harmonic transition-state theory on r²SCAN+rVV10//rev-vdW-DF2 predicts that the IrCl(CO)3* → IrCl(CO)2* + CO* step on a mixed Al/Ir-terminated IrAl(110) slab carrying 5.9 co-adsorbed Cl per nm² (A = 1.02 nm²) (remark: the same calculation in rev-vdW-DF2 missed its lab check on clean surfaces' barriers; the surface itself rearranges; the layer rearranges into a higher form than its reference, and a lower one may exist; may be too fast, as any rise to the separated fragments isn't counted; further bonds break past the saddle) has a log₁₀ of the reaction probability per gas-surface collision at 300 °C, without blocking by the layer of 0.0. B3LYP-D4/C-PCM predicts that the second intermediate in the aqueous cleavage of the Si-Sb bond of Si(OH)3-SbH2 (a cluster model of antimony-doped silicon) by OH⁻ (3 further explicit waters, etchant at 1 mol/L, associative path; at this point: with the bond broken and a new group on the center) has a d(Si–Sb) for the bond to the leaving group of 4.353 Å.